Calculated properties

Q: What does ωB97M-V/SMD//B3LYP-D4 give for H₃PO₄-induced rupture of the Zn–O bond of Zn(OH)(H₂O)₂–OIn(OH)₂(H₂O) in aqueous medium (cluster representing an oxide of In, Ga, Zn or Sn, like IGZO or ITO) (3 further explicit waters, etchant at 1 mol/L, a path on which the metal first binds the new group) (remark: this method missed its lab check; the metal has fewer neighbors than in many solids, so may react far more easily than its film; the metal may hold too few waters; ωB97M-V's barriers on metals are below measured ones; forms with a further bridge, which can be much lower, were left out)?
A: The gas-phase electronic part of the Gibbs energy barrier at 25 °C is 47.1 kJ/mol, the continuum solvation part of the Gibbs energy barrier at 25 °C is -2.3 kJ/mol, the zero-point part of the Gibbs energy barrier at 25 °C is -11.6 kJ/mol, the thermal enthalpy part of the Gibbs energy barrier at 25 °C is -1.4 kJ/mol and the entropic (-TΔS) part of the Gibbs energy barrier at 25 °C is 1.5 kJ/mol.

Task: estimate the ωB97M-V/SMD//B3LYP-D4 result for Si–N bond cleavage by HF together with H₃O⁺ in the silicon nitride cluster model Si(NHSiH₃)F₂-NHSiH₃ in aqueous solution (3 further explicit waters, etchant at 1 mol/L, its parts already together, associative path) (remark: this method missed its lab check; ωB97M-V's Si-N barriers are far below those from measured etch rates).
Answer: gas-phase electronic part of the Gibbs energy barrier at 25 °C 98.1 kJ/mol, continuum solvation part of the Gibbs energy barrier at 25 °C -32.5 kJ/mol, zero-point part of the Gibbs energy barrier at 25 °C -9.1 kJ/mol, thermal enthalpy part of the Gibbs energy barrier at 25 °C 0.9 kJ/mol and entropic (-TΔS) part of the Gibbs energy barrier at 25 °C -4.2 kJ/mol